Computed values

nickel disulfide (P63mc) | rVV10 | calculated band gap 0.00 eV; vs experimental value: NiS2 (vaesite, Pa-3): band gap = 0.3 eV (300 K, approximate value)
CaPd5AlGa (I4mm) | SCAN | calculated band gap 0.00 eV
Ti2CoZn (P4/mmm) | HSE06 hybrid DFT | calculated band gap 0.00 eV
CsY2TlSe4 (P-6m2) | r2SCAN meta-GGA | calculated band gap 1.96 eV